Calculated properties

We ran rev-vdW-DF2//r²SCAN+rVV10 on the reaction Ru(tmm)(CO)3 → Ru(tmm)(CO)2* + CO* (Ru(tmm)(CO)3 = tricarbonyl(trimethylenemethane)ruthenium) at a full inhibitor layer of C6H6 (bound by C6H6 → C6H6*; 2.5 per nm²), less one molecule per cell, on clean Ru(0001) (1.57 nm² cell) (remark: not checked against measurements) and found that its E_TS relative to the separated reactants is -3.43 eV, its activation barrier from the adsorbed state is 0.07 eV, its ΔE_TS, inhibited minus uninhibited surface, each at its best site is -0.09 eV and its E(adsorbed products) − E(separated reactants) is -3.85 eV. We ran ωB97M-V//r²SCAN+rVV10 on the reaction Ru(acac)2(CO)2 → Ru(acac)2(CO)* + CO (Ru(acac)2(CO)2 = bis(acetylacetonato)dicarbonylruthenium) at a full inhibitor layer of (dimethylamino)trimethylsilane (bound by SiMe3(NMe2) + H* → SiC3H9* + C2H7N; 0.7 per nm²) on methylated a-SiO2 slab modeling SiOCH, bearing 2.8 Si-CH3 groups and 1.4 OH groups per nm² (1.45 nm² cell) (remark: not checked against measurements; one patch of a glass that a learned potential made; the slab may have a lower form) and found that its E_TS relative to the separated reactants is 0.69 eV, its activation barrier from the adsorbed state is 1.74 eV, its ΔE_TS, inhibited minus uninhibited surface, each at its best site is 0.42 eV, its E(adsorbed products) − E(separated reactants) is 0.45 eV and its reaction energy from the separated reactants to the separated products is 0.70 eV. When the reaction N-H* + Mo(NtBu)2(NMe2)2 → N-Mo(NtBu)2(NMe2)* + HNMe2 (Mo(NtBu)2(NMe2)2 = bis(tert-butylimido)bis(dimethylamido)molybdenum) at a full inhibitor layer of butanal (bound by butanal → C4H8O*; 0.9 per nm²) on amorphous Si3N4 with 4.3 NH2 and 4.3 NH per 100 Å² of surface (1.16 nm² cell) is calculated with r²SCAN+rVV10 (remark: not checked against measurements; its edge-sharing tetrahedra may be unusually reactive; one patch of a glass that a learned potential made; the slab has a lower form), the E_TS relative to the separated reactants is -0.36 eV, the ΔE_TS, inhibited minus uninhibited surface, each at its best site is 0.06 eV, the E(adsorbed products) − E(separated reactants) is -1.14 eV and the reaction energy from the separated reactants to the separated products is -0.68 eV. When the reaction [S]* + MoCl5 → Cl* + [S]MoCl4* at a full inhibitor layer of benzenethiol (bound by PhSH → C6H5* + S* + ½ H2; 2.0 per nm²) on bare W(110) (1.48 nm² cell) is calculated with rev-vdW-DF2//r²SCAN+rVV10 (remark: not checked against measurements; from a constrained structure, not a true saddle), the E_TS relative to the separated reactants is -1.06 eV and the activation barrier from the adsorbed state is 0.77 eV.